Calculated properties

AlN by GGA-PBE => formation energy -1.4 eV per atom; vs lab value: formation enthalpy = -76.5 kcal/mol (298 K)
ordered Mg0.75Zn0.25SiN2 [P1] by BLYP => calculated band gap 3.6 eV